Computed values

At the HSE06 + SOC level, electrons in Mg2ZrSnO6 in R3 shows a Seebeck coefficient S at T = 300 K and doping concentration 1e+18 cm⁻³ of -400 μV/K, a Seebeck coefficient S at T = 300 K and doping concentration 1e+19 cm⁻³ of -211 μV/K, a Seebeck coefficient S at T = 300 K and doping concentration 1e+20 cm⁻³ of -87 μV/K and a Seebeck coefficient S at T = 300 K and doping concentration 1e+21 cm⁻³ of -62 μV/K.

At the HSE06 + SOC level, electrons as charge carriers in NaY(PO<sub>4</sub>)F in C2/m shows a Seebeck coefficient S at T = 300 K and doping concentration 1e+18 cm⁻³ of -407 μV/K, a Seebeck coefficient S at T = 300 K and doping concentration 1e+19 cm⁻³ of -216 μV/K and a Seebeck coefficient S at T = 300 K and doping concentration 1e+20 cm⁻³ of -72 μV/K.

According to r²SCAN + SOC, p-type conduction in LaYZr<sub>2</sub>O<sub>7</sub> (lanthanum yttrium zirconium oxide) in Imma has a Seebeck coefficient S at T = 300 K and doping concentration 1e+18 cm⁻³ of 697 μV/K, a Seebeck coefficient S at T = 300 K and doping concentration 1e+19 cm⁻³ of 500 μV/K, a Seebeck coefficient S at T = 300 K and doping concentration 1e+20 cm⁻³ of 314 μV/K and a Seebeck coefficient S at T = 300 K and doping concentration 1e+21 cm⁻³ of 149 μV/K.

According to r²SCAN + SOC, p-type conduction in Cu<sub>2</sub>InAlTe<sub>4</sub> (copper indium aluminum telluride) in I-42m (remark: The undoped crystal's own electrons and holes change the coefficient by 10 μV/K or more up to 10¹⁸ per cm³ at 600 K and up to 10¹⁹ at 900 K, and the second set's often at heavier doping and lower temperature too. Those values, of which some even have their sign reversed, hang on the gap, and on giving electrons and holes the same relaxation time. r2SCAN usually makes a gap too narrow. HSE06 gives these bands a gap of 1.00 eV) has a Seebeck coefficient S at T = 300 K and doping concentration 1e+18 cm⁻³ of 452 μV/K, a Seebeck coefficient S at T = 300 K and doping concentration 1e+19 cm⁻³ of 260 μV/K, a Seebeck coefficient S at T = 300 K and doping concentration 1e+20 cm⁻³ of 101 μV/K and a Seebeck coefficient S at T = 300 K and doping concentration 1e+21 cm⁻³ of 37 μV/K.

At the HSE06 + SOC level, p-type conduction in ZnSeO<sub>4</sub> in Cmcm shows a Seebeck coefficient S at T = 300 K and doping concentration 1e+18 cm⁻³ of 636 μV/K, a Seebeck coefficient S at T = 300 K and doping concentration 1e+19 cm⁻³ of 438 μV/K, a Seebeck coefficient S at T = 300 K and doping concentration 1e+20 cm⁻³ of 245 μV/K and a Seebeck coefficient S at T = 300 K and doping concentration 1e+21 cm⁻³ of 87 μV/K.

At the r²SCAN + SOC level, holes in Mg3(BO3)(OH)3 in P63/m (remark: The holes are so heavy that they may hop rather than move in bands, which the calculation assumes) shows a Seebeck coefficient S at T = 300 K and doping concentration 1e+18 cm⁻³ of 887 μV/K, a Seebeck coefficient S at T = 300 K and doping concentration 1e+19 cm⁻³ of 688 μV/K, a Seebeck coefficient S at T = 300 K and doping concentration 1e+20 cm⁻³ of 490 μV/K and a Seebeck coefficient S at T = 300 K and doping concentration 1e+21 cm⁻³ of 291 μV/K.

At the r²SCAN + SOC level, electrons as charge carriers in In<sub>5</sub>As<sub>3</sub>S<sub>3</sub> in Pmm2 (remark: The undoped crystal's own electrons and holes change the coefficient by 10 μV/K or more up to 10¹⁸ per cm³ at 900 K, and the second set's often at heavier doping and lower temperature too. Those values hang on the gap, and on giving electrons and holes the same relaxation time. r2SCAN usually makes a gap too narrow. HSE06 gives these bands a gap of 0.98 eV) shows a Seebeck coefficient S at T = 300 K and doping concentration 1e+18 cm⁻³ of -217 μV/K, a Seebeck coefficient S at T = 300 K and doping concentration 1e+19 cm⁻³ of -75 μV/K and a Seebeck coefficient S at T = 300 K and doping concentration 1e+20 cm⁻³ of -23 μV/K.

At the HSE06 + SOC level, electrons as charge carriers in BiCuOS in P4/nmm shows a Seebeck coefficient S at T = 300 K and doping concentration 1e+18 cm⁻³ of -340 μV/K, a Seebeck coefficient S at T = 300 K and doping concentration 1e+19 cm⁻³ of -160 μV/K and a Seebeck coefficient S at T = 300 K and doping concentration 1e+20 cm⁻³ of -73 μV/K.

According to r²SCAN + SOC, p-type conduction in Ba<sub>2</sub>TbNbO<sub>6</sub> (barium terbium niobium oxide) in I4/m has a Seebeck coefficient S at T = 300 K and doping concentration 1e+18 cm⁻³ of 784 μV/K, a Seebeck coefficient S at T = 300 K and doping concentration 1e+19 cm⁻³ of 585 μV/K, a Seebeck coefficient S at T = 300 K and doping concentration 1e+20 cm⁻³ of 387 μV/K and a Seebeck coefficient S at T = 300 K and doping concentration 1e+21 cm⁻³ of 190 μV/K.

At the HSE06 + SOC level, p-type conduction in Y<sub>4</sub>TiO<sub>4</sub>Se<sub>4</sub> in C2/m shows a Seebeck coefficient S at T = 300 K and doping concentration 1e+18 cm⁻³ of 544 μV/K, a Seebeck coefficient S at T = 300 K and doping concentration 1e+19 cm⁻³ of 347 μV/K, a Seebeck coefficient S at T = 300 K and doping concentration 1e+20 cm⁻³ of 162 μV/K and a Seebeck coefficient S at T = 300 K and doping concentration 1e+21 cm⁻³ of 66 μV/K.

According to r²SCAN + SOC, p-type conduction in SrPtGeO<sub>5</sub> in C2/c (remark: The undoped crystal's own electrons and holes change the coefficient by 10 μV/K or more up to 10¹⁹ per cm³ at 600 K and up to 10²⁰ at 900 K, and the second set's often at heavier doping and lower temperature too. Those values, of which some even have their sign reversed, hang on the gap, and on giving electrons and holes the same relaxation time. r2SCAN usually makes a gap too narrow. HSE06 gives these bands a gap of 1.90 eV) has a Seebeck coefficient S at T = 300 K and doping concentration 1e+18 cm⁻³ of 725 μV/K, a Seebeck coefficient S at T = 300 K and doping concentration 1e+19 cm⁻³ of 526 μV/K, a Seebeck coefficient S at T = 300 K and doping concentration 1e+20 cm⁻³ of 329 μV/K and a Seebeck coefficient S at T = 300 K and doping concentration 1e+21 cm⁻³ of 131 μV/K.

According to r²SCAN + SOC, electrons as charge carriers in BiMg<sub>2</sub>AlO<sub>6</sub> (bismuth magnesium aluminum oxide) in R3 has a Seebeck coefficient S at T = 300 K and doping concentration 1e+18 cm⁻³ of -391 μV/K, a Seebeck coefficient S at T = 300 K and doping concentration 1e+19 cm⁻³ of -202 μV/K and a Seebeck coefficient S at T = 300 K and doping concentration 1e+20 cm⁻³ of -65 μV/K.